Relaxed structures from a DFT study of the aqueous cleavage of the Hf-O bond of Hf(OH)3-OHf(OH)3 (a cluster model of HfO2) by HF; 1 further explicit water

They can include metastable forms and fragments. Learned potentials proposed many of the starting structures.

The reactants' complex (1 F, 9 H, 2 Hf and 8 O atoms, singlet), relaxed in B3LYP-D4 in a continuum of water:
20
pbc="F F F"
O -0.038 -0.325 4.054
Hf -0.063 -1.127 2.234
O 1.766 -1.177 1.381
O -0.827 -2.963 2.41
O -1.029 -0.043 0.917
Hf -0.78 1.022 -0.734
O -0.475 0.191 -2.736
O -2.67 1.31 -1.29
O -0.349 2.914 -0.288
F 1.818 -0.419 -3.108
O 1.357 0.38 -0.755
H -0.183 0.607 4.271
H 2.611 -1.174 1.853
H -1.142 -3.511 1.677
H -1.009 0.462 -3.498
H -3.269 0.964 -1.963
H 0.419 3.183 0.237
H 0.502 -0.094 -3.034
H 1.718 0.017 -1.625
H 1.641 -0.214 -0.004

The products' complex (1 F, 9 H, 2 Hf and 8 O atoms, singlet), relaxed in B3LYP-D4 in a continuum of water:
20
pbc="F F F"
O 0.971 1.165 1.553
Hf -0.361 2.198 0.455
O -0.365 4.155 0.769
O -2.116 1.345 0.918
O 0.013 1.802 -1.432
Hf -0.228 -2.082 -0.729
O -1.607 -1.374 0.504
O 0.56 -0.802 -2.08
O 1.283 -1.322 0.784
F -1.485 -2.938 -2.028
O 0.624 -3.863 -0.337
H 1.599 1.52 2.198
H -0.237 4.863 0.123
H -2.983 1.675 0.64
H -1.857 -0.435 0.65
H 1.455 -0.888 -2.44
H 2.221 -1.483 0.596
H 1.207 -0.367 1.1
H 1.087 -4.049 0.492
H 0.22 0.881 -1.735

An intermediate (1 F, 9 H, 2 Hf and 8 O atoms, singlet), relaxed in B3LYP-D4 in a continuum of water:
20
pbc="F F F"
O -0.445 -0.763 1.833
Hf 1.562 -0.702 0.598
O 3.323 -0.742 -0.357
O 0.606 -2.188 -0.437
O 0.767 0.986 -0.108
Hf -0.996 1.52 -0.821
O -1.152 -0.612 -1.747
O -2.304 0.689 0.5
O -1.065 3.418 -0.203
F -1.318 1.943 -2.752
O 2.384 -0.972 2.427
H -1.23 -0.31 1.417
H 3.51 -0.509 -1.277
H 1.103 -2.768 -1.033
H -0.543 -1.291 -1.332
H -0.753 -1.619 2.167
H -1.549 4.178 -0.552
H -2.808 1.25 1.107
H 1.941 -0.825 3.274
H -1.033 -0.682 -2.707

An intermediate (1 F, 9 H, 2 Hf and 8 O atoms, singlet), relaxed in B3LYP-D4 in a continuum of water:
20
pbc="F F F"
O -0.757 1.796 -0.624
Hf -1.443 0.308 0.852
O -1.411 0.598 2.83
O -1.746 -1.619 0.383
O 0.683 -0.057 0.805
Hf 1.913 -0.757 -0.859
O 0.57 -2.211 -1.11
O 3.454 -0.991 0.415
O 1.475 1.102 -1.646
F 3.012 -1.266 -2.453
O -3.244 1.057 0.546
H -1.389 2.198 -1.24
H -0.717 0.208 3.381
H -2.598 -1.95 0.065
H -3.878 1.662 0.148
H 3.353 -1.281 1.332
H 1.694 1.323 -2.562
H 0.123 1.604 -1.118
H 1.189 0.423 1.478
H -0.282 -2.147 -0.623

An intermediate (1 F, 9 H, 2 Hf and 8 O atoms, singlet), relaxed in B3LYP-D4 in a continuum of water:
20
pbc="F F F"
O 1.809 -0.138 -1.034
Hf -1.582 0.745 -1.004
O -2.992 2.141 -1.115
O -2.201 -1.157 -0.719
O -0.382 0.991 0.495
Hf 1.224 -0.037 1.206
O -0.056 -1.921 0.725
O 0.634 -0.26 3.128
O 2.47 1.509 1.538
F 2.688 -1.44 1.222
O -0.28 0.619 -2.545
H 2.251 -0.934 -1.366
H -3.148 2.903 -0.54
H -3.095 -1.43 -0.468
H 0.382 -2.703 0.357
H 1.133 0.132 -1.717
H 2.22 2.441 1.477
H 0.006 -0.94 3.407
H -0.181 1.267 -3.257
H -0.9 -1.79 0.209
